DFT results

CaCoSb2, (101) film, about 8 Å thick (on the ordered crystal's own axes), with Sn for the outermost Sb by r²SCAN-L → density of states within about 0.2 eV of the Fermi energy 0.542 states/eV per atom
orthorhombic Cr2Te2BrI (Pmm2, No. 25) by rVV10 → density of states within about 0.2 eV of the Fermi energy 0.221 states/eV per atom, spin polarization around the Fermi energy 71.48 %, maximum local spin moment 3.089 μ_B